DFT results

Task: estimate the HISS result for a Ga dangling bond (backed by three N) near the interface of SiO2 on the polar faces of GaN (0.7 Å into the GaN from interface 1, the Ga face, (0001), of GaN against SiO2, total charge 0, reaction: among the atoms of Ga-H + H2O, a step that breaks Ga-H and O-H and forms Ga-O, Ga-H and H-H) (remark: one path at one site in one model; a more direct path may be much lower; not checked against measurements).
Answer: saddle-point energy measured from the neutral passivated site and a gas-phase H2O molecule at infinite separation -0.31 eV

Task: estimate the HSE06 result for dangling bond on a silicon atom with two Si and one O nearest neighbors, in the vicinity of the HfO2/Si(001) interface (0.4 Å into the Si from interface 1, the upper (001) face of Si against HfO2, total charge 0, reaction: Si-H + H2O → Si-OH + H2) (remark: one path at one site in one model; not checked against measurements).
Answer: saddle-point energy measured from the neutral passivated site and a gas-phase H2O molecule at infinite separation 1.59 eV and energy of the final state with respect to the neutral passivated site alone and a free H2O molecule -0.47 eV